wurtzite zinc monoxide in P6_3mc, #186, vanadium substituting for Zn, charge +2, spin 1/2, about Cs symmetry, nucleus: Zn with 4 O at 1.93 to 2.11 Å, 3.27 Å from the atom with the most spin, mean of 2 alike / r2SCAN on HSE06 geometries / quadrupole coupling eQVzz/h of ⁶⁷Zn: 25.4 MHz / net spin on the atom (in its Voronoi cell): 0.003 electrons